When Ge2SSe3 [No. 2] is calculated with GGA-PBEsol, the D(E) averaged from about 0.4 eV below to about 0.4 eV above E_F is 0.368 states/eV per atom.
When gallium sesquioxide (Ga2O3) [No. 148] is calculated with HSE, the calculated band-gap energy is 4.62 eV. Measurements on Ga2O3 (β, C2/m) find a band gap of 5.0 eV.